Computed values

compound; space group; system; theory; remark; result
ordered Cs0.25Rb0.5K0.25H; Cmmm; -; r2SCAN meta-GGA; -; "hole mass (harmonic mean over directions) 0.963 m_e; highest zone-centre vibration of the computed cell 747.1 cm⁻¹; energy of mixing from Rb3KH4 and Cs3KH4 in the Cmmm structure 0.501 meV/atom"
FeNb2; P-3m1; at the lattice parameters of Nb2Ru; HSE06 hybrid DFT; -; magnetic moment 0.52 μB per atom
C3Hf2Mo; C2/m; -; BEEF-vdW; -; density of states within about 0.4 eV of the Fermi level 0.250 states/eV per atom
CCl2Lu2; R-3m; -; rVV10; -; calculated smallest direct gap 1.048 eV
Nb2Ir3; Immm; -; DFT (PBEsol); -; bulk modulus 293 GPa
Ag8BC3; Pm-3m; -; r2SCAN meta-GGA; -; density of states within about 0.4 eV of the Fermi level 0.488 states/eV per atom
Au2CdSSeSnTe2; Cm; -; r2SCAN meta-GGA; -; formation energy -0.22 eV per atom
ordered Mg0.5Cd0.25Zn0.25Te; Cm; -0.75% uniaxial deformation along [010]; DFT (PBEsol); -; volume 32.1 Å³ per atom
Cu2O2ScSe2Y; P4mm; -; r2SCAN+D3(BJ)-ATM; without LO-TO splitting; highest zone-center phonon 549 cm⁻¹
CuGaSe4Si; I-4; -; DFT (PBEsol); -; static dielectric constant 11.2
Sn3PbS2Se2; C2/m; -; AK13; doubtful: the cells may differ in a second way, such as a distortion that only some of them made, so their differences needn't come from the stated change; calculated band gap 0.61 eV
CdHgTe3Zn; P3m1; -; Stillinger-Weber (force field); -; "shear modulus (Hill average) 18.20 GPa; Young's modulus (Hill average) 48.31 GPa; elastic constant C11 76.99 GPa; elastic constant C12 35.72 GPa; elastic constant C13 31.11 GPa; elastic constant C33 70.65 GPa"
B2C8HgN8; P-3m1; biaxially strained by +3% in the (0001) plane; HSE06+D3; -; strain normal to the (0001) plane -1.565 %
Y3Cu3SiGe2; P-62m; -; optPBE-vdW; -; density of states within about 0.2 eV of the Fermi level 0.132 states/eV per atom
Ga2GeO4; Ama2; biaxially strained by +2% in the (010) plane; GFN1-xTB (tight binding); -; volume 16.0 Å³ per atom
B4FeMnRe2; Pm; -; HSE06 hybrid DFT; -; calculated band gap 0.00 eV